compound	system	theory	remark	transition level above valence band of amorphous InGaZnO4 (+2/0) [eV]
oxygen-vacancy–sulfur complex near the amorphous SiO₂/amorphous InGaZnO₄ interface (model no. 2)	1.2 Å into the amorphous InGaZnO4 from interface 1	TASK	one site in one model; the glass itself may hold the carrier; includes a wider rearrangement of the stack; its depth differs with its charge; the same calculation in HSE06 missed its lab check	0.29